Simulation summary

trigonal GaAs5Se6Te3 [#156], (0001) biaxial strain, ε = +3% / DFT-r2SCAN / computed bandgap: 0.33 eV
cubic Ba2IrO6 [#225], (110) biaxial strain, ε = +1.5% / TM / computed bandgap: 0.00 eV
tetragonal SrMnGa [#129] / DFT-HSE06 / computed bandgap: 0.00 eV
tetragonal Ba2Ag4Sn3P [#115], +4.5% shear, axes [110] and [001] / DFT-r2SCAN / computed bandgap: 0.00 eV